Ir6NbTi5 (Immm, No. 71) | GGA-PBEsol | ΘD (elastic): 369.2 K
Ba2HfBiO6 (C2/m) | SevenNet-l3i5 (machine-learned potential) | ΘD (elastic): 354.3 K
PtRh5 (Cmmm, No. 65) | HSE06 | ΘD (elastic): 460.4 K
GaNb2 (I4/mmm, No. 139) | GGA-PBEsol | ΘD (elastic): 375.2 K
Al2PdSr (P21/m, No. 11) | r²SCAN | ΘD (elastic): 322.3 K
CrRh2 (I4/mmm) | r²SCAN | ΘD (elastic): 507.1 K
Cd2GeO4 (I-42d) | GGA-PBEsol | ΘD (elastic): 236.3 K
BaAgZn2 (R-3m) | HSE06 | ΘD (elastic): 167.0 K
MgGaAlSe3Te (P1) | r²SCAN | ΘD (elastic): 237.0 K
PbZnTe2 (P4/mmm, No. 123) | GGA-PBEsol | ΘD (elastic): 184.8 K
BaIn2 (P6/mmm) | GGA-PBEsol | ΘD (elastic): 179.7 K
tantalum monosulfide (P63/mmc, No. 194) | vdW-DF2 | ΘD (elastic): 336.1 K
elemental tin (P63/mmc, No. 194) | GGA-PBEsol | ΘD (elastic): 202.0 K [measured: Sn (tetragonal, I41/amd): Debye temperature 195 K (approximate)]
SnZrSr2O6 (C2/m, No. 12), fixed Sr2ZrTiO6 cell | r²SCAN | ΘD (elastic): 497.9 K
Zn3CdHg2S6 (P1) | r²SCAN | ΘD (elastic): 244.9 K
Sn5Si3 (P-4m2, No. 115) | GGA-PBEsol | ΘD (elastic): 248.4 K
La2Cs2TeSe3 (P3m1, No. 156) | optPBE-vdW | ΘD (elastic): 180.6 K
Au2Nb (P6/mmm, No. 191) | GGA-PBEsol | ΘD (elastic): 280.8 K
chalcopyrite silver aluminum disulfide (I-42d, No. 122) | PET-OMAD-S (machine-learned potential) | ΘD (elastic): 262.2 K
MoV2O8 (P1, No. 1), P1 ordered phase | MACE-MPA-0 (machine-learned potential) | ΘD (elastic): 420.9 K
SnSi4 (I41/amd, No. 141) | GGA-PBEsol | ΘD (elastic): 441.9 K
Ta2LiNaS4 (P-3m1, No. 164) | GGA-PBEsol | ΘD (elastic): 391.6 K
Al7AsSb6 (I-4m2, No. 119) | r²SCAN | ΘD (elastic): 309.3 K
InZr2 (Cmcm, No. 63) | r²SCAN | ΘD (elastic): 293.7 K